Calculated properties

[DFT (r2SCAN)] NbPtSi (Pnma): elastic Debye temperature = 381.1 K
[DFT (PBEsol)] ScIn2YN4 (C2/m): elastic Debye temperature = 529.7 K
[DFT (r2SCAN)] Sc2RuCo (P4/mmm): elastic Debye temperature = 424.0 K
[PET-OMat-S (machine-learned potential)] TaMo3Au2 (Amm2): elastic Debye temperature = 193.0 K
[DFT (PBEsol)] MgSc2Hf (P4/mmm): elastic Debye temperature = 303.0 K
[PET-MAD-S 1.6 (machine-learned potential)] Al2NP (Pmn21): elastic Debye temperature = 656.9 K
[hybrid DFT (HSE06)] Hf2RuSi2 (Immm): elastic Debye temperature = 427.2 K
[hybrid DFT (HSE06)] LuRhH6 (R-3m): elastic Debye temperature = 418.9 K
[DFT (PBEsol)] Li2BeSiTe4 (I-4): elastic Debye temperature = 199.6 K
[HSE12] ScPt2Ga (P4/mmm): elastic Debye temperature = 285.6 K
[PET-OMat-S (machine-learned potential)] InBAl3Sb5 (Imm2): elastic Debye temperature = 259.7 K
[hybrid DFT (HSE06)] La2Pt2O3N (Fmmm): elastic Debye temperature = 326.7 K
[SOGGA11] Na3Cu2AuC6 (C2/m): elastic Debye temperature = 263.1 K
[DFT (PBEsol)] ordered CdS0.25Se0.25Te0.5 (P-42m): elastic Debye temperature = 174.4 K
[DFT (PBEsol)] Cu2HgSnSTe2Se (Cm): elastic Debye temperature = 197.8 K
[DFT (r2SCAN)] CaLaAsTe (R3m): elastic Debye temperature = 263.4 K
[DFT (PBEsol)] VPd2Zn (P4/mmm): elastic Debye temperature = 409.6 K
[DFT (PBEsol)] MgCdZn2Se4 (R3m): elastic Debye temperature = 230.2 K
[SevenNet-0 (machine-learned potential)] Ba2Mg3O5 (Immm): elastic Debye temperature = 439.9 K
[PET-OMAD-S (machine-learned potential)] ordered W0.5Mo0.5Pt (P4/mmm): elastic Debye temperature = 387.9 K
[DFT (PBEsol)] MgYCu2 (P4/mmm): elastic Debye temperature = 302.3 K
[DFT (PBEsol)] CaZnAsH (R-3m): elastic Debye temperature = 403.8 K
[DFT (PBEsol)] MgScZnNi (F-43m): elastic Debye temperature = 384.0 K
[GFN1-xTB (tight binding)] ordered AlP0.5As0.25Sb0.25 (Pmm2): elastic Debye temperature = 342.1 K